According to DFT-r2SCAN, the neutral point defect V_{Al} (site 6 of 6) in Al6BP7 (R3m) (relative to the pure elements, supercell of 56 atoms) has a defect formation enthalpy ΔH_f of 4.81 eV.